DFT (r2SCAN) run on pseudowollastonite-type BaGeO3 (110) surface finished: surface energy = 0.62 J/m2